formula & symmetry & method & net magnetic moment μ [Bohr magnetons per atom] \\
\hline
Al$_{2}$V$_{4}$O$_{13}$ & C2/m, No. 12 & PBE & 0.00 \\
CsBaZn2Sb4 & P4mm & r2SCAN+rVV10 & 0.00 \\